monoclinic potassium lead protactinium telluride K3Pb2PaTe6 (space group C2/m) / r2SCAN+rVV10 / ⟨V_Bader⟩(K) 22.7 Å³ / ⟨V_Bader⟩(Pb) 27.9 Å³ / ⟨V_Bader⟩(Pa) 22.5 Å³ / ⟨V_Bader⟩(Te) 49.3 Å³
tetragonal barium indium antimonide Ba5In2Sb (space group I4/mcm) / r²SCAN / ⟨V_Bader⟩(Ba) 36.1 Å³ / ⟨V_Bader⟩(In) 51.4 Å³ / ⟨V_Bader⟩(Sb) 63.4 Å³
Pd2PtZn (space group P4/mmm) / r²SCAN / ⟨V_Bader⟩(Pd) 15.1 Å³ / ⟨V_Bader⟩(Pt) 17.0 Å³ / ⟨V_Bader⟩(Zn) 10.6 Å³
cubic intermetallic V6CrAl (space group Pm-3) / r²SCAN / ⟨V_Bader⟩(V) 12.8 Å³ / ⟨V_Bader⟩(Cr) 15.4 Å³ / ⟨V_Bader⟩(Al) 14.8 Å³
cubic intermetallic BaRhZn3 (space group Pm-3m) / r²SCAN / ⟨V_Bader⟩(Ba) 27.8 Å³ / ⟨V_Bader⟩(Rh) 23.4 Å³ / ⟨V_Bader⟩(Zn) 21.2 Å³
monoclinic CuMn(SeO4)2 (space group C2/m) / r2SCAN+U / ⟨V_Bader⟩(Cu) 10.4 Å³ / ⟨V_Bader⟩(Mn) 10.3 Å³ / ⟨V_Bader⟩(Se) 7.8 Å³ / ⟨V_Bader⟩(O) 13.9 Å³
tetragonal barium gold gallium antimonide Ba2Au4Ga3Sb (space group P-4m2) / r²SCAN / ⟨V_Bader⟩(Ba) 25.8 Å³ / ⟨V_Bader⟩(Au) 27.1 Å³ / ⟨V_Bader⟩(Ga) 17.7 Å³ / ⟨V_Bader⟩(Sb) 26.2 Å³
trigonal intermetallic CaAu2ZnGa2 (space group P-3m1) / r²SCAN / ⟨V_Bader⟩(Ca) 14.4 Å³ / ⟨V_Bader⟩(Au) 26.5 Å³ / ⟨V_Bader⟩(Zn) 13.6 Å³ / ⟨V_Bader⟩(Ga) 17.8 Å³
orthorhombic intermetallic PtCuZn (space group Imm2) / r²SCAN / ⟨V_Bader⟩(Pt) 18.3 Å³ / ⟨V_Bader⟩(Cu) 11.2 Å³ / ⟨V_Bader⟩(Zn) 10.8 Å³
rhombohedral intermetallic Ca2Zn15Ga2 (space group R-3m) / r²SCAN / ⟨V_Bader⟩(Ca) 13.9 Å³ / ⟨V_Bader⟩(Zn) 16.0 Å³ / ⟨V_Bader⟩(Ga) 18.0 Å³
In2NpSbO8 (space group Cmmm) / r²SCAN / ⟨V_Bader⟩(In) 11.6 Å³ / ⟨V_Bader⟩(Np) 15.4 Å³ / ⟨V_Bader⟩(Sb) 9.2 Å³ / ⟨V_Bader⟩(O) 13.5 Å³
triclinic RbZnBP2O8 (space group P-1) / r²SCAN / ⟨V_Bader⟩(Rb) 27.8 Å³ / ⟨V_Bader⟩(Zn) 10.5 Å³ / ⟨V_Bader⟩(B) 1.1 Å³ / ⟨V_Bader⟩(P) 2.7 Å³ / ⟨V_Bader⟩(O) 16.2 Å³
orthorhombic intermetallic Sc2IrPtAl4 (space group Amm2) / r²SCAN / ⟨V_Bader⟩(Sc) 11.5 Å³ / ⟨V_Bader⟩(Ir) 36.6 Å³ / ⟨V_Bader⟩(Pt) 35.0 Å³ / ⟨V_Bader⟩(Al) 10.9 Å³
tetragonal yttrium iron platinum carbide Y2FePtC (space group P4/mmm) / r²SCAN / ⟨V_Bader⟩(Y) 14.5 Å³ / ⟨V_Bader⟩(Fe) 15.5 Å³ / ⟨V_Bader⟩(Pt) 31.4 Å³ / ⟨V_Bader⟩(C) 13.8 Å³
orthorhombic zirconium copper silicide Zr3Cu4Si4 (space group Immm) / r²SCAN / ⟨V_Bader⟩(Zr) 14.0 Å³ / ⟨V_Bader⟩(Cu) 13.2 Å³ / ⟨V_Bader⟩(Si) 17.2 Å³
monoclinic barium copper chromium sulfide BaCuCrS3 (space group P21/m) / r²SCAN / ⟨V_Bader⟩(Ba) 25.6 Å³ / ⟨V_Bader⟩(Cu) 11.9 Å³ / ⟨V_Bader⟩(Cr) 10.1 Å³ / ⟨V_Bader⟩(S) 25.2 Å³
cubic tantalum iron arsenide TaFeAs (space group F-43m) / r²SCAN / ⟨V_Bader⟩(Ta) 14.3 Å³ / ⟨V_Bader⟩(Fe) 12.5 Å³ / ⟨V_Bader⟩(As) 18.5 Å³
Ca3Y3ScSe8 (space group R-3m) / r2SCAN+rVV10 / ⟨V_Bader⟩(Ca) 13.6 Å³ / ⟨V_Bader⟩(Y) 15.6 Å³ / ⟨V_Bader⟩(Sc) 11.3 Å³ / ⟨V_Bader⟩(Se) 35.4 Å³
G-phase Mg6Ni16Ge7 / r²SCAN / ⟨V_Bader⟩(Mg) 6.1 Å³ / ⟨V_Bader⟩(Ni) 14.3 Å³ / ⟨V_Bader⟩(Ge) 15.5 Å³
monoclinic intermetallic LaRuIn (space group C2/m) / r²SCAN / ⟨V_Bader⟩(La) 23.4 Å³ / ⟨V_Bader⟩(Ru) 22.9 Å³ / ⟨V_Bader⟩(In) 25.4 Å³
Zr2PdZn (space group P4/mmm) / r²SCAN / ⟨V_Bader⟩(Zr) 15.8 Å³ / ⟨V_Bader⟩(Pd) 22.9 Å³ / ⟨V_Bader⟩(Zn) 19.4 Å³
orthorhombic intermetallic Ca2Cu3Zn (space group Fmmm) / r²SCAN / ⟨V_Bader⟩(Ca) 14.4 Å³ / ⟨V_Bader⟩(Cu) 22.8 Å³ / ⟨V_Bader⟩(Zn) 22.9 Å³
gammaII-lithium iron orthosilicate / r2SCAN+U / ⟨V_Bader⟩(Li) 3.0 Å³ / ⟨V_Bader⟩(Fe) 11.8 Å³ / ⟨V_Bader⟩(Si) 2.8 Å³ / ⟨V_Bader⟩(O) 15.8 Å³
VCu2Zn3 (space group P4/mmm) / r²SCAN / ⟨V_Bader⟩(V) 12.3 Å³ / ⟨V_Bader⟩(Cu) 12.6 Å³ / ⟨V_Bader⟩(Zn) 13.3 Å³